First-principles data

hexagonal BN, +0.75% uniaxial strain along [0001] by rev-vdW-DF2 => lowest optical-branch frequency at the BZ center (negative for an imaginary mode) 33.88 cm⁻¹
PbSi5N8 (R-3m) by MACE-MPA-0 (machine-learned potential) => lowest optical-branch frequency at the BZ center (negative for an imaginary mode) 134.1 cm⁻¹
δ1-MoN by DFT (LDA) => lowest optical-branch frequency at the BZ center (negative for an imaginary mode) 520.9 cm⁻¹
cubic Li₂MgPb (#225) by MACE-MPA-0 (machine-learned potential) => lowest optical-branch frequency at the BZ center (negative for an imaginary mode) 111.8 cm⁻¹
ScGa5N6 (Cm) by PET-OMAD-S (machine-learned potential) => lowest optical-branch frequency at the BZ center (negative for an imaginary mode) 122.6 cm⁻¹
galena (PbS) (#225), -1.5% biaxial strain in the (001) plane by DFT-PBE (remark: doubtful) => lowest optical-branch frequency at the BZ center (negative for an imaginary mode) 39.49 cm⁻¹
trigonal HfSSe (#164), +3% biaxial strain in the (0001) plane by PET-MAD-S 1.6+D3(BJ) (machine-learned potential) => lowest optical-branch frequency at the BZ center (negative for an imaginary mode) 14.10 cm⁻¹
orthorhombic HfO₄Si (#65), +2.4% biaxial strain in the (001) plane, other dimensions held by PET-MAD-S 1.6 (machine-learned potential) => lowest optical-branch frequency at the BZ center (negative for an imaginary mode) 176.1 cm⁻¹
orthorhombic ordered Sn₀.₅Ge₀.₂₅Si₀.₂₅ (#25) by PET-OMat-S (machine-learned potential) => lowest optical-branch frequency at the BZ center (negative for an imaginary mode) 57.62 cm⁻¹
marcasite-type P₂Ru (#58), +3% uniaxial strain along [100] by MACE-MPA-0+D3(BJ) (machine-learned potential) => lowest optical-branch frequency at the BZ center (negative for an imaginary mode) 145.4 cm⁻¹
monoclinic Al₂In₃N₆Sc (#8) by PET-OMAD-S (machine-learned potential) => lowest optical-branch frequency at the BZ center (negative for an imaginary mode) 90.05 cm⁻¹
hexagonal CdGeLu (#186) by PET-MAD-S 1.6 (machine-learned potential) => lowest optical-branch frequency at the BZ center (negative for an imaginary mode) 42.18 cm⁻¹
tetragonal Ba₃Si₂ (#96) by PET-OMAD-S (machine-learned potential) => lowest optical-branch frequency at the BZ center (negative for an imaginary mode) 31.94 cm⁻¹
orthorhombic ordered Mg₀.₇₅Hg₀.₂₅O (#65), -0.75% biaxial strain in the (100) plane by DFT-PBE => lowest optical-branch frequency at the BZ center (negative for an imaginary mode) 91.05 cm⁻¹
InBSF4 (F-43m) by DFT-PBE (remark: doubtful) => lowest optical-branch frequency at the BZ center (negative for an imaginary mode) -65.05 cm⁻¹
monoclinic ordered Ge₀.₂₅Si₀.₇₅ (#10) by PET-OMAD-S (machine-learned potential) => lowest optical-branch frequency at the BZ center (negative for an imaginary mode) 68.19 cm⁻¹
orthorhombic Nb₂O₅ (#55), +1% uniaxial strain along [010] by DFT-PBEsol => lowest optical-branch frequency at the BZ center (negative for an imaginary mode) 47.17 cm⁻¹, mean clamped-ion dielectric constant 4.424, static refractive index n(0) averaged over directions 2.103 [observed: unstrained Nb2O5 (B, C2/c): refractive index 2.64 (at 632.8 nm)]
brookite O₂Ti (#61), +3% biaxial strain in the (100) plane by rigid-ion Morse (force field) => lowest optical-branch frequency at the BZ center (negative for an imaginary mode) 140.5 cm⁻¹
Hg4TeSSe2 (Pm) by Stillinger-Weber (force field) => lowest optical-branch frequency at the BZ center (negative for an imaginary mode) 43.17 cm⁻¹
Mo2Ag2Cu (I4mm) by DFT-PBE => lowest optical-branch frequency at the BZ center (negative for an imaginary mode) 76.23 cm⁻¹
α-Pt₂Si, +2.4% biaxial strain in the (110) plane by DFT-PBE => lowest optical-branch frequency at the BZ center (negative for an imaginary mode) 109.7 cm⁻¹
cubic Laves phase SrPd2 (Fd-3m) by PET-OMat-S (machine-learned potential) => lowest optical-branch frequency at the BZ center (negative for an imaginary mode) 80.26 cm⁻¹
tetragonal BiCa₂PSr (#123) by MACE-MPA-0 (machine-learned potential) => lowest optical-branch frequency at the BZ center (negative for an imaginary mode) -26.85 cm⁻¹
orthorhombic Al₆Nb₄Si₃Zn₃ (#25) by PET-OMat-S (machine-learned potential) => lowest optical-branch frequency at the BZ center (negative for an imaginary mode) 98.37 cm⁻¹